DFT (r2SCAN) gives Pt3Au [R-3m] a transport spin polarization (negative if minority spins dominate) of 0.00 %, a min. plasma freq. over all directions of 5.49 eV, a largest principal plasma frequency of 7.38 eV, a ρλ figure of merit of 5.9 10⁻¹⁶ Ω m², a ρλ figure of merit along the optimum axis of 4.9 10⁻¹⁶ Ω m² and a ρ × λ (worst-case axis) of 9.9 10⁻¹⁶ Ω m².
DFT (r2SCAN) predicts that the (010) face of Y₂Te₃ [Fddd, orthorhombic] has a surface formation energy of 0.39 J/m^2.
G0W0@r2SCAN gives Zr₃InH₂ [P4/mmm, tetragonal] a τe at 2 eV (G₀W₀) of 6.9 fs, a λ_IMFP of electrons at an energy of 2 eV (G0W0) of 2.93 nm, a λ_IMFP of electrons at an energy of 5 eV (G0W0) of 0.5 nm, a G0W0 quasiparticle lifetime of holes 2 eV below the Fermi level of 2.8 fs and a hole IMFP at 2 eV (G0W0) of 1.1 nm.
DFT (r2SCAN) predicts that B2 PdAl [Pm-3m, cubic] has a minimum over directions of the phonon-limited resistivity ρ at room temperature (r2SCAN, with SOC correction if any) of 7.45 μΩ·cm.
DFT (r2SCAN) gives Nb₂VC₃ [C2/m, monoclinic] a cell volume per atom of 10.6 Å³/atom.
linear response in PBEsol gives BaIn₅ [P6/mmm, hexagonal] an EPC constant λ of 0.94.
DFT (r2SCAN) gives Al2Ge2O7 [C2/c] (remark: without LO-TO splitting) a highest phonon wavenumber at q = 0 (without LO–TO splitting) of 981 cm⁻¹.
DFT (r2SCAN) gives PdCu8 [I4/mmm] an intraband plasma energy at the r2SCAN level of 7.03 eV, a ρ(300 K) for 8 nm × 8 nm wire from r2SCAN of 9.8 μΩ·cm, an electrical resistivity due to phonon scattering at 77 K, calculated with Ziman's formula and the r2SCAN functional of 0.35 μΩ·cm, a Drude relaxation time at room temperature (r2SCAN) of 40.7 fs, a r2SCAN phonon-limited TCR at room temperature of 0.365 % per K and a maximum-to-minimum directional resistivity ratio of 1.22.
r2SCAN+rVV10 predicts that LaZnGeH [P3m1, trigonal] has a shear modulus G of 66 GPa and a Young's modulus E of 156 GPa.
r2SCAN, for the best-conducting or the mean polarisation gives Ca₇Tl₃O₂ [Cmmm, orthorhombic] (remark: above a zero of ε1 at 0.90 eV that is too damped to count) a lowest plasmon resonance energy (max-conductivity or avg. polarization) of 8.28 eV.
DFT (r2SCAN) predicts that monoclinic perovskite BiScO₃ has a compression modulus of 97 GPa.
r2SCAN+rVV10 gives simmonsite (Na₂LiAlF₆) a compression modulus of 70 GPa.